DFT results

AlGaP2 (Cm, #8) (+2% (010) biaxial strain) was studied in GFN1-xTB (tight binding), where its strain energy equals 7.601 meV/atom and its average in-plane stress (σxx + σyy)/2 (tensile > 0) equals 2.729 GPa.

Sc2LaAlO6 (R3) (on the lattice of Sc2InAlO6) was studied in DFT (PBEsol), where its computed Eg equals 4.3 eV.